formula	symmetry	case	theory	cleaving energy [J m-2]
ZrSeS2	Pm	sheet, 2 layers	r2SCAN+D3(BJ)	0.35